Computed values

YCo2Si4 (yttrium cobalt silicide) (Pnma) was studied in DFT-r2SCAN, where its average Bader volume of Y equals 13.2 Å^3, its average Bader volume of Co equals 13.5 Å^3 and its average Bader volume of Si equals 14.2 Å^3.
Within DFT-r2SCAN, LiAg2Bi3S6 (lithium silver bismuth sulfide) (C2/m) is found to have an average Bader volume of Li of 4.0 Å^3, an average Bader volume of Ag of 19.0 Å^3, an average Bader volume of Bi of 21.6 Å^3 and an average Bader volume of S of 26.3 Å^3.